Relaxed structures from a DFT study of these cases:
- a parallel bilayer of GaS in AbbA BccB stacking; at -2% biaxial strain, sites lettered from the bottom, anions in capitals
- a parallel bilayer of GaS midway between AbbA BccB and AbbA CaaC stacking; at -2% biaxial strain, sites lettered from the bottom, anions in capitals
- a parallel bilayer of GaS in AbbA AbbA stacking; at -2% biaxial strain, sites lettered from the bottom, anions in capitals
- a parallel bilayer of GaS sliding from AbbA BccB to AbbA CaaC stacking; at -2% biaxial strain, sites lettered from the bottom, anions in capitals
- a parallel bilayer of GaS with its upper layer shifted 1/6 of the cell's long diagonal from AbbA AbbA stacking; at -2% biaxial strain, sites lettered from the bottom, anions in capitals
- a parallel bilayer of GaS with its upper layer shifted 5/12 of the cell's long diagonal from AbbA AbbA stacking; at -2% biaxial strain, sites lettered from the bottom, anions in capitals

They can include metastable forms, forms that only their symmetry keeps from distorting, and reference structures, such as a clean host or a free molecule. Many lattices were held, and may come from another functional.

A free-standing sheet (2 Ga and 2 S atoms), relaxed in r2SCAN+rVV10:
4
Lattice="3.0353 -1.7524 0 3.0353 1.7524 0 0 0 19" pbc="T T F"
S 0 0 7.172
Ga 2.024 0 8.282
Ga 2.024 0 10.718
S 0 0 11.828

A free-standing sheet (4 Ga and 4 S atoms), relaxed in r2SCAN+rVV10:
8
Lattice="3.0353 -1.7524 0 3.0353 1.7524 0 0 0 27" pbc="T T F"
S 0 0 6.939
Ga 2.024 0 8.05
Ga 2.024 0 10.485
S 0 0 11.596
S 0 0 15.404
Ga 2.024 0 16.515
Ga 2.024 0 18.95
S 0 0 20.061

A free-standing sheet (4 Ga and 4 S atoms), relaxed in r2SCAN+rVV10 with the layers' lateral shift held:
8
Lattice="3.0353 -1.7524 0 3.0353 1.7524 0 0 0 27" pbc="T T F"
S 0.011 0 7.072
Ga 2.035 0 8.182
Ga 2.014 0 10.617
S 6.058 0 11.728
S 1.024 0 15.272
Ga 3.044 0 16.383
Ga 3.025 0 18.818
S 1.001 0 19.928

A free-standing sheet (4 Ga and 4 S atoms), relaxed in r2SCAN+rVV10:
8
Lattice="3.0353 -1.7524 0 3.0353 1.7524 0 0 0 27" pbc="T T F"
S 0 0 7.235
Ga 2.024 0 8.346
Ga 2.024 0 10.781
S 0 0 11.891
S 2.024 0 15.109
Ga 4.047 0 16.219
Ga 4.047 0 18.654
S 2.024 0 19.765

A free-standing sheet (4 Ga and 4 S atoms), relaxed in r2SCAN+rVV10 with the layers' lateral shift held:
8
Lattice="3.0353 -1.7524 0 3.0353 1.7524 0 0 0 27" pbc="T T F"
S 6.065 0 7.21
Ga 2.018 0 8.321
Ga 2.029 0 10.756
S 0.006 0 11.866
S 2.525 0 15.134
Ga 4.551 0 16.244
Ga 4.556 0 18.679
S 2.533 0 19.79

A free-standing sheet (4 Ga and 4 S atoms), relaxed in r2SCAN+rVV10 with the layers' lateral shift held:
8
Lattice="3.0353 -1.7524 0 3.0353 1.7524 0 0 0 27" pbc="T T F"
S 6.069 0 7.184
Ga 2.022 0 8.295
Ga 2.025 0 10.73
S 0.001 0 11.84
S 3.036 0 15.16
Ga 5.061 0 16.27
Ga 5.057 0 18.705
S 3.034 0 19.816

A free-standing sheet (2 Ga and 2 S atoms), relaxed in r2SCAN+rVV10:
4
Lattice="3.014 -1.7524 0 3.014 1.7524 0 0 0 19" pbc="T T F"
S 6.026 0 7.166
Ga 2.012 0 8.283
Ga 2.012 0 10.717
S 6.026 0 11.834

A free-standing sheet (2 Ga and 2 S atoms), relaxed in r2SCAN+rVV10:
4
Lattice="3.0565 -1.7524 0 3.0565 1.7524 0 0 0 19" pbc="T T F"
S 0.002 0 7.178
Ga 2.035 0 8.282
Ga 2.035 0 10.718
S 0.002 0 11.822

A free-standing sheet (2 Ga and 2 S atoms), relaxed in rev-vdW-DF2:
4
Lattice="3.0557 -1.7642 0 3.0557 1.7642 0 0 0 19" pbc="T T F"
S 0 0 7.149
Ga 2.037 0 8.275
Ga 2.037 0 10.725
S 0 0 11.851

A free-standing sheet (4 Ga and 4 S atoms), relaxed in rev-vdW-DF2:
8
Lattice="3.0557 -1.7642 0 3.0557 1.7642 0 0 0 27" pbc="T T F"
S 0 0 6.932
Ga 2.037 0 8.059
Ga 2.037 0 10.509
S 0 0 11.637
S 0 0 15.363
Ga 2.037 0 16.491
Ga 2.037 0 18.941
S 0 0 20.068

A free-standing sheet (4 Ga and 4 S atoms), relaxed in rev-vdW-DF2 with the layers' lateral shift held:
8
Lattice="3.0557 -1.7642 0 3.0557 1.7642 0 0 0 27" pbc="T T F"
S 0.011 0 7.058
Ga 2.048 0 8.185
Ga 2.027 0 10.635
S 6.099 0 11.762
S 1.031 0 15.238
Ga 3.064 0 16.365
Ga 3.046 0 18.815
S 1.008 0 19.942

A free-standing sheet (4 Ga and 4 S atoms), relaxed in rev-vdW-DF2:
8
Lattice="3.0557 -1.7642 0 3.0557 1.7642 0 0 0 27" pbc="T T F"
S 0 0 7.221
Ga 2.037 0 8.348
Ga 2.037 0 10.798
S 0 0 11.926
S 2.037 0 15.075
Ga 4.074 0 16.202
Ga 4.074 0 18.652
S 2.037 0 19.779

A free-standing sheet (4 Ga and 4 S atoms), relaxed in rev-vdW-DF2 with the layers' lateral shift held:
8
Lattice="3.0557 -1.7642 0 3.0557 1.7642 0 0 0 27" pbc="T T F"
S 6.106 0 7.194
Ga 2.032 0 8.321
Ga 2.042 0 10.771
S 0.006 0 11.898
S 2.542 0 15.102
Ga 4.582 0 16.229
Ga 4.587 0 18.679
S 2.55 0 19.806

A free-standing sheet (4 Ga and 4 S atoms), relaxed in rev-vdW-DF2 with the layers' lateral shift held:
8
Lattice="3.0557 -1.7642 0 3.0557 1.7642 0 0 0 27" pbc="T T F"
S 6.11 0 7.166
Ga 2.036 0 8.292
Ga 2.039 0 10.743
S 0.001 0 11.87
S 3.056 0 15.13
Ga 5.095 0 16.257
Ga 5.091 0 18.708
S 3.054 0 19.834

A free-standing sheet (2 Ga and 2 S atoms), relaxed in rev-vdW-DF2:
4
Lattice="3.0343 -1.7642 0 3.0343 1.7642 0 0 0 19" pbc="T T F"
S 6.066 0 7.143
Ga 2.025 0 8.275
Ga 2.025 0 10.725
S 6.066 0 11.857

A free-standing sheet (2 Ga and 2 S atoms), relaxed in rev-vdW-DF2:
4
Lattice="3.0771 -1.7642 0 3.0771 1.7642 0 0 0 19" pbc="T T F"
S 0.002 0 7.154
Ga 2.049 0 8.275
Ga 2.049 0 10.725
S 0.002 0 11.846

A free-standing sheet (2 Ga and 2 S atoms), relaxed in optB86b-vdW:
4
Lattice="3.0485 -1.7601 0 3.0485 1.7601 0 0 0 19" pbc="T T F"
S 0 0 7.148
Ga 2.032 0 8.277
Ga 2.032 0 10.723
S 0 0 11.852

A free-standing sheet (4 Ga and 4 S atoms), relaxed in optB86b-vdW:
8
Lattice="3.0485 -1.7601 0 3.0485 1.7601 0 0 0 27" pbc="T T F"
S 0 0 6.934
Ga 2.032 0 8.063
Ga 2.032 0 10.509
S 0 0 11.64
S 0 0 15.36
Ga 2.032 0 16.491
Ga 2.032 0 18.937
S 0 0 20.066

A free-standing sheet (4 Ga and 4 S atoms), relaxed in optB86b-vdW with the layers' lateral shift held:
8
Lattice="3.0485 -1.7601 0 3.0485 1.7601 0 0 0 27" pbc="T T F"
S 0.012 0 7.059
Ga 2.044 0 8.188
Ga 2.022 0 10.634
S 6.084 0 11.765
S 1.029 0 15.235
Ga 3.057 0 16.366
Ga 3.038 0 18.812
S 1.005 0 19.941

A free-standing sheet (4 Ga and 4 S atoms), relaxed in optB86b-vdW:
8
Lattice="3.0485 -1.7601 0 3.0485 1.7601 0 0 0 27" pbc="T T F"
S 0 0 7.216
Ga 2.032 0 8.346
Ga 2.032 0 10.792
S 0 0 11.922
S 2.032 0 15.078
Ga 4.065 0 16.208
Ga 4.065 0 18.654
S 2.032 0 19.784

A free-standing sheet (4 Ga and 4 S atoms), relaxed in optB86b-vdW with the layers' lateral shift held:
8
Lattice="3.0485 -1.7601 0 3.0485 1.7601 0 0 0 27" pbc="T T F"
S 6.091 0 7.192
Ga 2.027 0 8.322
Ga 2.038 0 10.768
S 0.006 0 11.898
S 2.536 0 15.102
Ga 4.571 0 16.232
Ga 4.576 0 18.678
S 2.544 0 19.808

A free-standing sheet (4 Ga and 4 S atoms), relaxed in optB86b-vdW with the layers' lateral shift held:
8
Lattice="3.0485 -1.7601 0 3.0485 1.7601 0 0 0 27" pbc="T T F"
S 6.096 0 7.165
Ga 2.031 0 8.294
Ga 2.034 0 10.741
S 0.001 0 11.871
S 3.049 0 15.129
Ga 5.083 0 16.259
Ga 5.079 0 18.706
S 3.047 0 19.835

A free-standing sheet (2 Ga and 2 S atoms), relaxed in optB86b-vdW:
4
Lattice="3.0272 -1.7601 0 3.0272 1.7601 0 0 0 19" pbc="T T F"
S 6.052 0 7.142
Ga 2.02 0 8.277
Ga 2.02 0 10.723
S 6.052 0 11.858

A free-standing sheet (2 Ga and 2 S atoms), relaxed in optB86b-vdW:
4
Lattice="3.0698 -1.7601 0 3.0698 1.7601 0 0 0 19" pbc="T T F"
S 0.002 0 7.153
Ga 2.044 0 8.277
Ga 2.044 0 10.723
S 0.002 0 11.847

A free-standing sheet (2 Ga and 2 S atoms), relaxed in LDA:
4
Lattice="2.9978 -1.7308 0 2.9978 1.7308 0 0 0 19" pbc="T T F"
S 0 0 7.18
Ga 1.999 0 8.297
Ga 1.999 0 10.703
S 0 0 11.82

A free-standing sheet (4 Ga and 4 S atoms), relaxed in LDA:
8
Lattice="2.9978 -1.7308 0 2.9978 1.7308 0 0 0 27" pbc="T T F"
S 0 0 7.002
Ga 1.999 0 8.119
Ga 1.999 0 10.525
S 0 0 11.644
S 0 0 15.356
Ga 1.999 0 16.475
Ga 1.999 0 18.881
S 0 0 19.998

A free-standing sheet (4 Ga and 4 S atoms), relaxed in LDA with the layers' lateral shift held:
8
Lattice="2.9978 -1.7308 0 2.9978 1.7308 0 0 0 27" pbc="T T F"
S 0.008 0 7.133
Ga 2.006 0 8.25
Ga 1.992 0 10.657
S 5.987 0 11.775
S 1.007 0 15.225
Ga 3.003 0 16.343
Ga 2.991 0 18.75
S 0.993 0 19.867

A free-standing sheet (4 Ga and 4 S atoms), relaxed in LDA:
8
Lattice="2.9978 -1.7308 0 2.9978 1.7308 0 0 0 27" pbc="T T F"
S 0 0 7.333
Ga 1.999 0 8.45
Ga 1.999 0 10.858
S 0 0 11.976
S 1.999 0 15.024
Ga 3.997 0 16.142
Ga 3.997 0 18.55
S 1.999 0 19.667

A free-standing sheet (4 Ga and 4 S atoms), relaxed in LDA with the layers' lateral shift held:
8
Lattice="2.9978 -1.7308 0 2.9978 1.7308 0 0 0 27" pbc="T T F"
S 5.99 0 7.296
Ga 1.993 0 8.413
Ga 2.004 0 10.82
S 0.006 0 11.939
S 2.494 0 15.061
Ga 4.495 0 16.179
Ga 4.499 0 18.587
S 2.501 0 19.704

A free-standing sheet (4 Ga and 4 S atoms), relaxed in LDA with the layers' lateral shift held:
8
Lattice="2.9978 -1.7308 0 2.9978 1.7308 0 0 0 27" pbc="T T F"
S 5.994 0 7.271
Ga 1.996 0 8.388
Ga 2.001 0 10.795
S 0.002 0 11.913
S 2.999 0 15.087
Ga 4.999 0 16.205
Ga 4.994 0 18.612
S 2.996 0 19.729

A free-standing sheet (2 Ga and 2 S atoms), relaxed in LDA:
4
Lattice="2.9769 -1.7308 0 2.9769 1.7308 0 0 0 19" pbc="T T F"
S 5.951 0 7.174
Ga 1.987 0 8.297
Ga 1.987 0 10.703
S 5.951 0 11.826

A free-standing sheet (2 Ga and 2 S atoms), relaxed in LDA:
4
Lattice="3.0188 -1.7308 0 3.0188 1.7308 0 0 0 19" pbc="T T F"
S 0.002 0 7.186
Ga 2.01 0 8.297
Ga 2.01 0 10.703
S 0.002 0 11.814

A free-standing sheet (4 Ga and 4 S atoms), relaxed in r2SCAN+rVV10 with the layers' lateral shift held:
8
Lattice="3.0353 -1.7524 0 3.0353 1.7524 0 0 0 27" pbc="T T F"
S 3.034 1.742 7.139
Ga 2.022 -0.01 8.25
Ga 2.025 0.008 10.685
S 3.036 -1.741 11.795
S 3.036 0.426 15.205
Ga 5.06 0.43 16.315
Ga 5.058 0.448 18.75
S 3.034 0.448 19.861
